{"formula": "Ta4WSi3 (tantalum tungsten silicide)", "sg": "I4/mcm", "case": "ion: Cu, by: interstitial, directions: 1", "xc": "a learned potential (on structures that it relaxed and DFT didn't)", "migration barrier for interstitial Cu, by a learned potential [eV]": 0.56}